Computed values

Calculations on a Ga atom (neighbours O at 1.83, 1.85 and 1.86 Å; H at 1.64 Å; nearest metal Zn at 2.83 Å; 1.64 Å from the defect) at an O vacancy holding two H (charge 0; as two H on metals; the missing O was bonded to 2 In, 1 Ga and 1 Zn; nearest metals Ga at 1.8 Å, In at 2.2 Å, In at 2.3 Å, Zn at 2.3 Å and In at 3.6 Å) in a-InGaZnO4 cooled at a rate of 270 × 10¹² K/s with HSE06 on r²SCAN geometries (remark: such values missed their lab check; a learned potential made the glass) yield a ⁷¹Ga NMR quadrupolar coupling parameter C_Q of 14.8 MHz and a quadrupolar asymmetry of 0.66.